Simulation summary

formula	symmetry	method	G-modulus [GPa]	E-modulus [GPa]
gallium tin iodide (GaSnI3)	R-3	r2SCAN+rVV10	4	12
Lu2SeS2	Fddd	r2SCAN+rVV10	37	92
Co4AlSi3	R3	r²SCAN	130	324
lindbergite (MnC2O4·2H2O)	-	r2SCAN+U+rVV10	15	38
Mn11Pd21 intermetallic	P4/mmm	r²SCAN	60	158
ZnSbO3F	Immm	r2SCAN+rVV10	77	202
CsSc4Ir12Be2Ge2	I4/mmm	r²SCAN	61	153
nickel tin germanide (Ni3SnGe)	Pmma	r²SCAN	77	198
Y7AlW8O32	Fmm2	r2SCAN+U	73	189
yttrium vanadium oxide (Y5V2O12)	P-1	r2SCAN+U	78	200
Ca4Al2Sb2Se3	P-3m1	r²SCAN	34	83
MgGeO3 (magnesium metagermanate)	P-31c	r²SCAN	91	232
yttrium zirconium nitride (YZr3N4)	P63mc	r²SCAN	150	371
Zn6Ga11Al3Ge6N26	P3	r²SCAN	108	272
KTi6Ru6Al2Bi2	P-4m2	r²SCAN	55	135
ScH2Br	P-6m2	r²SCAN	18	45
NaNbO3 (sodium niobate)	P-1	PBEsol	21	53
lutetium bismuth oxide (Lu3BiO6)	Ia-3	r²SCAN	63	167
lanthanum silicide (La5Si4)	P41212	PBEsol	27	71
SrPtSi	P213	r²SCAN	30	81
copper iron oxide (CuFeO3)	Pnma	r2SCAN+U	68	181
PtIn2	Fm-3m	r²SCAN	32	88
potassium bismuth oxide (K3BiO3)	I-43m	r²SCAN	16	40
copper indium hafnium selenide (CuInHfSe3)	Cmcm	r²SCAN	23	57